ZnZrH$_6$ (R$\bar{3}$m, rhombohedral); PBE; DOS within ~0.2 eV of E$_F$ 0.058 states/eV per atom
GeSc$_2$S$_2$Te$_2$ (Cm, monoclinic), under 4 GPa; PBEsol; volume per atom 22.6 Å^3/atom
ordered CdS$_{0.5}$Se$_{0.5}$ (R$\bar{3}$m, rhombohedral); PBEsol; volume per atom 21.0 Å^3/atom
Li$_2$TaNbO$_6$ (R3, rhombohedral), R3 ordering, 70% unlike pairs; MACE-MPA-0 (machine-learned potential); volume per atom 11.0 Å^3/atom
Cs2FeGaS4 (C2), +3% biaxial strain in the (001) plane; PBE; total magnetic moment per atom 0.00 Bohr magnetons per atom
MoSSe (P-6m2), +1.2% biaxial strain in the (0001) plane; GFN1-xTB (tight binding) (remark: doubtful: it relaxed to a cell whose proportions differ from the given one's by over 8%); volume per atom 19.4 Å^3/atom
wolframite NiWO$_4$, -1.2% [001] uniaxial strain; PBEsol; total magnetic moment per atom 0.33 Bohr magnetons per atom
Al$_2$NP (P$\bar{6}$m2, hexagonal); PBE+D3(BJ); theoretical density 2.136 g cm⁻³; nearest-neighbor distance averaged over all atoms 2.081 angstrom; a-axis length 3.604 angstrom; lattice parameter c 6.838 angstrom; ⟨d⟩ from the Al site to its 3 NNs 2.081 angstrom